{"compound": "non-crystalline titanium bismuth oxide (Bi/(Ti+Bi) = 0.4)", "method": "r²SCAN+rVV10", "remark": "a learned potential made the glass", "density (d) [g/cm3]": 6.184, "Young's modulus of elasticity [GPa]": 84.4, "average cation coordination number": 5.68, "average bond length d_avg [Å]": 2.107, "formation energy [eV atom⁻¹]": -2.62}
{"compound": "amorphous Sn62In38 oxide", "method": "r²SCAN with HSE06's shift", "remark": "a learned potential made the glass", "calculated Tauc gap [eV]": 2.10, "RI at 633 nm": 2.112}